DFT results

- hydroxylated monoclinic ZrO2(001), with 7.5 bridging OH per nm², after replacing 7.5 OH per nm² by F, 1.07 nm² cell: r²SCAN+rVV10 vacuum-referenced VBM of the slab's upper half -8.00 eV, lowest unoccupied state in the upper half of the slab, referenced to the vacuum level -3.56 eV
- hydrogen-terminated diamond(100) (2×1), a single H on every dimer atom, after 3.0 HF per nm² have adsorbed, periodic surface cell, 1.01 nm² in area: r²SCAN+rVV10 (remark: a rebuilt layer, which a real surface needn't reach; this method missed its lab check on level shifts) vacuum-referenced VBM of the slab's upper half -5.17 eV, lowest unoccupied state in the upper half of the slab, referenced to the vacuum level -0.76 eV
- initially bare m-HfO2(-111) after adsorption of 1.5 HBr/nm², periodic surface cell, 1.31 nm² in area: r²SCAN+rVV10 vacuum-referenced VBM of the slab's upper half -6.99 eV, lowest unoccupied state in the upper half of the slab, referenced to the vacuum level -2.62 eV
- initially bare tetragonal SrTiO3(001), TiO2-ended, after adsorbing 2.5 HBr per nm², 1.21 nm² cell: r²SCAN+rVV10 (remark: a rebuilt layer, which a real surface needn't reach) vacuum-referenced VBM of the slab's upper half -7.14 eV, lowest unoccupied state in the upper half of the slab, referenced to the vacuum level -4.88 eV
- GaAs(110) slab, initially bare, with Cl surface coverage of 8.9 atoms per square nanometre, periodic surface cell, 1.35 nm² in area: HSE06//r²SCAN+rVV10 (remark: a rebuilt layer, which a real surface needn't reach; r2SCAN+rVV10 missed its lab check on level shifts) vacuum-referenced VBM of the slab's upper half -7.24 eV, lowest unoccupied state in the upper half of the slab, referenced to the vacuum level -4.85 eV
- dimerized Ge(100)-(2×1) surface with one H per dimer atom, after 3.1 O/nm² are adsorbed, periodic surface cell, 1.28 nm² in area: r²SCAN+rVV10 (remark: a rebuilt layer, which a real surface needn't reach; this method missed its lab check on level shifts) vacuum-referenced VBM of the slab's upper half -5.04 eV, lowest unoccupied state in the upper half of the slab, referenced to the vacuum level -3.56 eV
- initially bare GaN(10-10), after replacing 2 N by 3 O at 6.1 places per nm², periodic surface cell, 0.99 nm² in area: r²SCAN+rVV10 vacuum-referenced VBM of the slab's upper half -8.20 eV, lowest unoccupied state in the upper half of the slab, referenced to the vacuum level -5.83 eV
- 4H-SiC(11-20) with 0.9 HCl nm⁻² adsorbed on the initially clean surface, periodic surface cell, 1.07 nm² in area: HSE06//r²SCAN+rVV10 (remark: r2SCAN+rVV10 missed its lab check on level shifts) vacuum-referenced VBM of the slab's upper half -6.02 eV, lowest unoccupied state in the upper half of the slab, referenced to the vacuum level -4.45 eV